First-principles data

O6TiZn2Zr [C2/m] (-2% (001) biaxial strain) was studied in GGA-PBE, where its cell length a equals 12.44 Å, its lattice parameter b equals 3.104 Å, its lattice parameter c equals 6.775 Å, its density equals 4.859 g/cc, its mean nearest-neighbour distance equals 1.954 Å and its shortest bond length from O to its first coordination sphere equals 1.899 Å.
Within PBE+D3(BJ), GeSSe [P3m1] is found to have a V/N of 20.8 A^3/atom.